PBEsol gives KAg2CuO2 (I4/mmm) (remark: doubtful: the cell is unstable against strain in DFT) a C11 of -8.71 GPa, a C12 of 183.2 GPa, a C13 of 42.83 GPa, a C33 of 116.0 GPa and a C44 of -19.21 GPa. PBEsol predicts that Ta2Ti2CN (P3m1, no. 156) (remark: doubtful: the cell is unstable against strain in DFT) has a C11 of 422.7 GPa, a C12 of 129.4 GPa, a C13 of 106.9 GPa, a C33 of 410.2 GPa and a C44 of -230.1 GPa. PET-OMat-S (machine-learned potential) predicts that Mn3Ag3O4 (R-3m, no. 166) (remark: not the ground state) has a C11 of 60.57 GPa, a C12 of 47.64 GPa, a C13 of 8.50 GPa, a C33 of 30.11 GPa and a C44 of 0.54 GPa. PET-MAD-S 1.6 (machine-learned potential) predicts that TiZrTa2Ge2 (I4mm, no. 107) has a C11 of 156.7 GPa, a C12 of 161.0 GPa, a C13 of 68.76 GPa, a C33 of 287.2 GPa and a C44 of 61.34 GPa. PBEsol predicts that BaAg2SeTe (P3m1, no. 156) (remark: doubtful: the cell is unstable against strain in DFT) has a C11 of 76.42 GPa, a C12 of 37.29 GPa, a C13 of 34.64 GPa, a C33 of 75.33 GPa and a C44 of -23.75 GPa. PBEsol gives Cs2RbNa3As2 (R-3m, no. 166) a C11 of 18.41 GPa, a C12 of 6.84 GPa, a C13 of 7.78 GPa, a C33 of 25.09 GPa, a C44 of 5.16 GPa and a highest Γ-point phonon frequency of the simulation cell of 262.4 cm^-1. PET-OMAD-S (machine-learned potential) predicts that Ta2Au2In (I4/mmm, no. 139) has a C11 of 167.3 GPa, a C12 of 172.6 GPa, a C13 of 107.1 GPa, a C33 of 178.1 GPa and a C44 of 32.90 GPa. SevenNet-0 (machine-learned potential) gives NbCo2Pt (Fm-3m, no. 225) (remark: doubtful: the cell is unstable against strain in DFT) a C11 of 110.7 GPa, a C12 of 221.4 GPa and a C44 of -8.61 GPa. MACE-MPA-0+D3(BJ) (machine-learned potential) gives BeBiO3 (R3, no. 146) a C11 of 190.8 GPa, a C12 of 82.68 GPa, a C13 of 0.20 GPa, a C33 of 71.00 GPa and a C44 of -12.00 GPa. PBEsol gives KBaAgVSe4 (I-4, no. 82) (remark: doubtful: the cell is unstable against strain in DFT) a C11 of 55.15 GPa, a C12 of 30.57 GPa, a C13 of 18.00 GPa, a C33 of 46.36 GPa and a C44 of 5.44 GPa. PET-MAD-S 1.6 (machine-learned potential) predicts that Mg2GeSn (I4/mmm, no. 139) has a C11 of 58.32 GPa, a C12 of 61.24 GPa, a C13 of 26.71 GPa, a C33 of 101.9 GPa and a C44 of 9.97 GPa. PBEsol gives InB5P4As2 (P3m1, no. 156) (remark: doubtful: the cell is unstable against strain in DFT) a C11 of 273.2 GPa, a C12 of 61.34 GPa, a C13 of 14.83 GPa, a C33 of 73.12 GPa and a C44 of -15.86 GPa. PET-MAD-S 1.6 (machine-learned potential) predicts that InB3P3As (P3m1) (remark: doubtful: the cell is unstable against strain in DFT) has a C11 of 228.5 GPa, a C12 of 64.63 GPa, a C13 of 10.98 GPa, a C33 of 61.80 GPa and a C44 of -13.73 GPa. SevenNet-0 (machine-learned potential) predicts that LaLi2InO4 (P-3m1, no. 164) has a C11 of 109.6 GPa, a C12 of 61.20 GPa, a C13 of 47.59 GPa, a C33 of 175.7 GPa and a C44 of -5.53 GPa. HISS predicts that ScGaO3 (R-3c, no. 167) (remark: doubtful: the cell is unstable against strain in DFT) has a C11 of 198.4 GPa, a C12 of 436.7 GPa, a C13 of 111.6 GPa, a C33 of 281.5 GPa and a C44 of 75.17 GPa. PET-OMat-S (machine-learned potential) gives MnAuNi (I4mm, no. 107) (remark: not the ground state) a C11 of 143.5 GPa, a C12 of 150.6 GPa, a C13 of 119.8 GPa, a C33 of 175.9 GPa and a C44 of 80.69 GPa. LDA+U gives Mo2CrS2Se4 (P3m1, no. 156) (remark: not the ground state; doubtful) a C11 of 191.5 GPa, a C12 of 42.57 GPa, a C13 of 12.41 GPa, a C33 of 40.13 GPa and a C44 of -24.89 GPa. PBEsol predicts that scheelite LuNbO4 (remark: doubtful: the cell is unstable against strain in DFT) has a C11 of 281.3 GPa, a C12 of 131.7 GPa, a C13 of 72.37 GPa, a C33 of 227.2 GPa and a C44 of 33.03 GPa. PET-OMat-S (machine-learned potential) gives TiW2Ga (P4/mmm) (remark: doubtful: the cell is unstable against strain in DFT) a C11 of 237.5 GPa, a C12 of 278.8 GPa, a C13 of 131.9 GPa, a C33 of 305.4 GPa and a C44 of 89.65 GPa. HSE06 gives GdScCu2O2Te2 (P4mm, no. 99) a C11 of 165.3 GPa, a C12 of 46.58 GPa, a C13 of 49.42 GPa, a C33 of 116.8 GPa, a C44 of -6.96 GPa and a max. atomic spin moment m_s of 6.938 μB. PBEsol gives Cs2PdCuCl6 (I4/mmm, no. 139) (remark: doubtful: the cell is unstable against strain in DFT) a C11 of 50.55 GPa, a C12 of 11.43 GPa, a C13 of 13.49 GPa, a C33 of 54.85 GPa and a C44 of 21.33 GPa. LDA gives VRh (Pm-3m, no. 221) (remark: doubtful: the cell is unstable against strain in DFT) a C11 of 121.2 GPa, a C12 of 311.7 GPa and a C44 of 93.14 GPa. PBEsol predicts that KLi2SeCl (I4mm, no. 107) (remark: doubtful: the cell is unstable against strain in DFT) has a C11 of 47.29 GPa, a C12 of 1.50 GPa, a C13 of 6.27 GPa, a C33 of 24.95 GPa and a C44 of -5.61 GPa. PET-MAD-S 1.6 (machine-learned potential) predicts that NaAlSbH (R3m, no. 160) has a C11 of 70.53 GPa, a C12 of 20.64 GPa, a C13 of 12.38 GPa, a C33 of 55.60 GPa and a C44 of -4.21 GPa. PET-OMat-S (machine-learned potential) predicts that Rh2PtCoAl4 (R-3m, no. 166) has a C11 of 281.7 GPa, a C12 of 147.1 GPa, a C13 of 115.0 GPa, a C33 of 310.9 GPa and a C44 of 32.81 GPa. PET-MAD-S 1.6 (machine-learned potential) predicts that NaBe4As3 (P4/mmm, no. 123) has a C11 of 151.8 GPa, a C12 of -1.22 GPa, a C13 of 19.88 GPa, a C33 of 112.3 GPa and a C44 of -2.90 GPa. PET-OMAD-S (machine-learned potential) gives anti-CdCl2-type Y2C a C11 of 125.3 GPa, a C12 of 38.33 GPa, a C13 of 16.48 GPa, a C33 of 67.10 GPa and a C44 of -4.83 GPa. SevenNet-0+D3(BJ) (machine-learned potential) predicts that La2TiInO6 (R-3) has a C11 of 207.3 GPa, a C12 of 148.9 GPa, a C13 of 93.65 GPa, a C33 of 182.8 GPa and a C44 of -22.01 GPa. MACE-MPA-0 (machine-learned potential) predicts that In2Ga3N3Sb2 (R3m, no. 160) has a C11 of 100.1 GPa, a C12 of 45.47 GPa, a C13 of 36.57 GPa, a C33 of 82.22 GPa and a C44 of -2.88 GPa. vdW-DF3-opt1 gives RbLi2As (Fm-3m, no. 225) (remark: doubtful: the cell is unstable against strain in DFT) a C11 of 72.59 GPa, a C12 of 7.50 GPa and a C44 of -9.83 GPa. PBEsol predicts that PdNiSn (P4/nmm) (remark: doubtful: the cell is unstable against strain in DFT) has a C11 of 175.6 GPa, a C12 of 138.0 GPa, a C13 of 131.0 GPa, a C33 of 225.7 GPa and a C44 of -60.55 GPa. PBEsol gives BeCa3O4 (I-42m, no. 121) (remark: doubtful: the cell is unstable against strain in DFT) a C11 of 253.1 GPa, a C12 of 68.06 GPa, a C13 of 72.91 GPa, a C33 of 66.93 GPa and a C44 of 27.93 GPa.